Ta$_{3}$Pd (Cmmm, orthorhombic), external pressure of 12 GPa; PET-OMat-S (machine-learned potential); atomic volume 16.4 Å³ per atom
MnCo2Pt9 (P4/mmm); HSE03; magnetic moment per atom 0.94 Bohr magnetons per atom
CoNiGeSi$_{3}$ (R3m, rhombohedral); PBEsol; density of states within about 0.2 eV of the Fermi energy 0.202 states/eV per atom; G$_{VRH}$ 66.08 GPa; VRH Young's modulus 174.2 GPa; elastic constant C$_{11}$ 262.4 GPa; elastic constant C$_{12}$ 116.2 GPa; elastic constant C$_{13}$ 105.5 GPa
Nb$_{4}$Ag (I4/m, tetragonal); rev-vdW-DF2; computed E$_{gap}$ 0.00 eV